DFT results

Hf1 Mg1 O6 Te1 (P312), (11-20)-oriented surface | r2SCAN | E_surf 1.45 J/m^2
B3 Lu1 O6 (P63/mmc) | HSE06 | static k value 4.7
Co3 La5 Nb1 O13 (P21) | r²SCAN+U | modulus of elasticity in shear 57 GPa | E-modulus 150 GPa
Al1 N1 (Pbam), wavelength: 193, thickness: 2000, diameter: 80, bias: 5, gap: HSE06, bands: semilocal, shift: 0.49 | HSE06, with a shift set by hand (remark: with an input set by hand) | computed band gap energy Eg of the photodiode material 5.95 eV